Crystal & Case & Theory & Remark & q for E$_{VBM}$ ≤ E$_F$ ≤ E$_{CBM}$ in a-InGaZn$_4$O$_7$ [e] \\
\hline
In replacing Al near the interface of an amorphous Al$_2$O$_3$ layer on amorphous InGaZn$_4$O$_7$ & layer: amorphous Al$_2$O$_3$, distance from interface 1: 2.1 Å, bonded atoms: 4 O & DFT (r2SCAN) & one site in one model; shallow levels aren't counted & 0.00 \\
defect complex V_O + 2 H near the heterointerface of an amorphous HfO$_2$ film on amorphous InGaZn$_4$O$_7$ & distance from interface 1 into the amorphous HfO$_2$: 1.8 Å & DFT (r2SCAN) & one site in one model; shallow levels aren't counted; the passivant doesn't stay bonded at the defect & 4 \\